Within HSE06, Ca$_3$MgTiN$_4$ (Pnna) is found to have a calculated least direct gap of 3.25 eV. CaIn$_7$Sn (P3m1) was studied in r2SCAN, where its width of the hyperbolic range of photon energy equals 0.00 eV, its chroma C* equals 1, its lightness L* equals 93, its redness a* equals 0.00, its yellowness b* equals 1 and its least plasma energy over polarisations equals 2.90 eV. MAX-phase Zr$_2$InN was studied in r2SCAN, where its density equals 7.39 g/cm³, its cohesive energy equals 5.86 eV/atom and its states at Fermi level equals 0.393 per eV per atom. As measured, it has a density of 7.53 g/cm³ (hexagonal, X-ray density). Within r2SCAN+rVV10, La2Cu2I (P-6m2) is found to have a spin polarisation of the current, negative for the minority spin of 0.0 %.